Crystal & Symmetry & System & Method & Remark & Transition level above valence band (+2/+1) [eV] & Transition level below conduction band (+2/+1) [eV] & Transition level above valence band (+1/0) [eV] & Transition level below conduction band (+1/0) [eV] \\
\hline
vysotskite (PdS) & P4$_2$/m & S vacancy & r2SCAN with HSE06 band edges & further charges may be stable & 0.60 & 0.25 & 0.75 & 0.10 \\